Simulation summary

ordered NiGe₀.₅Si₀.₅ [Pmn2₁]
functional: r2SCAN
compression modulus: 164 GPa

B2 Ga1 V1 W1 [Pmmn]
functional: r2SCAN
compression modulus: 253 GPa

Zn3 Zr1 [Pm3̄m]
functional: r2SCAN
compression modulus: 106 GPa

Fe3 Ga1 Ge2 [P6/mmm]
functional: r2SCAN
compression modulus: 127 GPa

ordered SrSn₀.₅Si₀.₅N₂ [P2₁]
functional: r2SCAN
compression modulus: 113 GPa

Al1 O6 Sc2 Y1 [Cmc2₁]
functional: r2SCAN
compression modulus: 158 GPa

B3 Co2 Fe1 [Pnma]
functional: r2SCAN
compression modulus: 292 GPa

Ba1 Cu6 La9 N12 Sr2 [Amm2]
functional: r2SCAN
compression modulus: 101 GPa

TlSbO3 [P6322]
functional: r2SCAN+rVV10
compression modulus: 44 GPa

W4PtC3 [P-6m2]
functional: r2SCAN
compression modulus: 365 GPa

Li3In17N18 [Cm]
functional: r2SCAN
compression modulus: 132 GPa

Al5As3S3 [Pna21]
functional: r2SCAN+rVV10
compression modulus: 53 GPa

Ni15 Si1 Ti4 [P4/m]
functional: r2SCAN
compression modulus: 219 GPa

In14 Mg1 O24 Tc1 [P1̄]
functional: r2SCAN
compression modulus: 167 GPa

Cu2 Ni1 Sr3 [Cmcm]
functional: PBEsol
compression modulus: 31 GPa

Ag3 S3 Sb1 [P2₁/c]
functional: r2SCAN
compression modulus: 29 GPa

Bi1 Lu1 Mg2 O6 [R3]
functional: r2SCAN
compression modulus: 137 GPa

C2 Ta1 U1 [Pnma]
functional: r2SCAN
compression modulus: 227 GPa

ordered Mg₀.₇₅Cd₀.₂₅Te [P4̄3m]
functional: r2SCAN+rVV10
compression modulus: 40 GPa

Nb31 S4 Se4 [C2/m]
functional: r2SCAN
compression modulus: 102 GPa

Ga2 Ni1 Pa1 Rh1 [P4/nmm]
functional: r2SCAN
compression modulus: 155 GPa

Al1 Pd6 Si1 Sn1 [P6̄]
functional: PBEsol
compression modulus: 174 GPa

Gd1 O1 [P3m1]
functional: r2SCAN
compression modulus: 96 GPa

Au2 Rh3 Zr1 [P3̄m1]
functional: r2SCAN
compression modulus: 190 GPa